Computed values

## an isolated pair of neutral Be and Os atoms, lowest electronic state found, relative to the separate atoms
scalar-relativistic MP2 results
remark: not checked against measurements; lacks spin-orbit coupling, which matters here; less sure, as one determinant describes the pair poorly
energy relative to the separated atoms at R = 1.8 Å: -1.721 eV